orthorhombic PdNiGeSi (Pmn21), (010) surface, d_slab = 11.5 Å / r²SCAN / workfunction 4.84 eV
monoclinic TaNb3V2C6 (C2/m), (100) surface, d_slab = 9.2 Å / PBEsol / workfunction 4.20 eV
Zr2N (P42/mnm), (100) surface, 13.4 Å film / PBE / workfunction 3.31 eV
orthorhombic ordered W0.5Mo0.5Te2 (Pmn21), nanosheet, N = 2 layers / optB88-vdW (remark: doubtful) / workfunction 4.59 eV
Janus PtSSe (P3m1), sheet, 3 layers / PBE+D3(BJ) (remark: doubtful) / workfunction 5.58 eV
orthorhombic ZrRuP (zirconium ruthenium phosphide) (Pnma), (001) surface, d_slab = 7.3 Å / PBEsol / workfunction 3.51 eV
orthorhombic GeSi4C (Imm2), (010) surface, d_slab = 7.2 Å / PBEsol / workfunction 4.86 eV
orthorhombic Ti2CrN3 (Immm), (010) surface, d_slab = 8.3 Å / PBEsol / workfunction 3.42 eV